First-principles data

Formula; Case; Functional; Remark; Quadrupole coupling C_Q of ¹¹⁵In [MHz]
amorphous InGaZnO₄ generated with a cooling rate of 270 K/ps; In atom (bonded to 5 O at 2.08 to 2.18 Å), defect-free, quenched sample 5; r²SCAN with semicore states; "such values missed their lab check, which had only other elements; a learned potential made the glass"; 256